Simulation summary

With r²SCAN, we obtain for Zr<sub>4</sub>CuAl in P4/mcc, #124 a magnetic moment per atom of 0.1 μB/atom.

Calculations on ScFePd<sub>4</sub>Ga<sub>2</sub> in P4/mmm, #123 with r²SCAN yield a magnetic moment per atom of 0.0 μB/atom.

With r²SCAN, we obtain for La<sub>3</sub>Co<sub>7</sub>Ni<sub>2</sub> in R-3m, #166 a magnetic moment per atom of 0.2 μB/atom.

With r²SCAN, we obtain for CaCe<sub>2</sub>PdPt<sub>2</sub>Pb<sub>3</sub> in Amm2, #38 a magnetic moment per atom of 0.0 μB/atom.

With r²SCAN, we obtain for Ti5CoRh4 in P4/mmm a magnetic moment per atom of 0.2 μB/atom.

With r²SCAN, we obtain for CeIrSi<sub>2</sub> in Cmcm, #63 a magnetic moment per atom of 0.0 μB/atom.

With r²SCAN, we obtain for Ca2NiCoN2 in P42/mnm a magnetic moment per atom of 0.2 μB/atom.

Calculations on Y12Ni6Sn in Im-3 with r²SCAN yield a magnetic moment per atom of 0.1 μB/atom.

Calculations on Cs2KFe(CN)6 in P21/c with r²SCAN yield a magnetic moment per atom of 0.1 μB/atom.

With r²SCAN+U, we obtain for CaPbCoF<sub>6</sub> in P-31c, #163 a magnetic moment per atom of 0.0 μB/atom.

Calculations on Y2ScMg in P4/mmm with r²SCAN yield a magnetic moment per atom of 0.3 μB/atom.

With r²SCAN, we obtain for CoGe<sub>13</sub>Si<sub>17</sub>P in Pm, #6 a magnetic moment per atom of 0.0 μB/atom.